Calculated properties

[r2SCAN+U] Zn3In2Te6 in R3: lattice thermal conductivity along a at 300 K by the Boltzmann equation in r2SCAN+U = 3.02 W/(m K), lattice thermal conductivity along b at 300 K by the Boltzmann equation in r2SCAN+U = 3.02 W/(m K), lattice thermal conductivity along c at 300 K by the Boltzmann equation in r2SCAN+U = 3.05 W/(m K), lattice thermal conductivity in its best direction at 300 K by the Boltzmann equation in r2SCAN+U = 3.05 W/(m K), free path beyond which half of the heat is carried at 300 K by the Boltzmann equation in r2SCAN+U = 95.5 nm, mean lattice thermal conductivity with one isotope of each element at 300 K by the Boltzmann equation in r2SCAN+U = 3.06 W/(m K)
[r2SCAN+rVV10] Cu2Sb in P4/nmm, (001) surface: work function = 4.62 eV